formula  system  theory  remark  initial-state O 1s core-level shift (CLS) from the mean O binding energy in the defect-free film [eV]  O 1s BE shift (initial state only, same atom, defective minus pristine) [eV]
amorphous InGaZnO4 of low density (4.75 g/cm³)  O atom (of a hydroxyl; neighbours Zn at 1.96 Å (which has 4 O), In at 2.22 Å (5 O); H at 0.963 Å; 0.96 Å from the defect) at interstitial H (charge -1; as a hydroxyl; nearest metals Zn at 2.4 Å, In at 2.7 Å, Ga at 3.0 Å, Zn at 3.4 Å and Zn at 4.0 Å)  r²SCAN  not checked against measurements; a learned potential made the glass; metals trap two of the electrons, and in HSE06 such forms are almost never as stable as charge +1; includes a lasting rearrangement of the glass; without the cell's charged background, about 0.2 eV higher per unit of positive charge; with the core hole its sign may differ  0.52  0.63